First-principles data

## bare p(2×2)-reconstructed Si₀.₅Ge₀.₅(100) surface with buckled dimers, one impact of a neutral 50 eV Ar atom, incident along the normal, aimed at a point 0.1 Å from the highest atom, which is Ge, on a line that passes 0.09 Å from Ge at the top and 1.84 Å from Ge 1.7 Å below the top, slab at 0 K
r2SCAN molecular dynamics results
remark: one trajectory, not a mean
closest approach d_min of the incident particle to any Ge atom: 1.31 Å
closest approach d_min of the incident particle to any Si atom: 3.11 Å
maximum Si recoil energy in the slab: 11.75 eV
maximum Ge recoil energy in the slab: 43.13 eV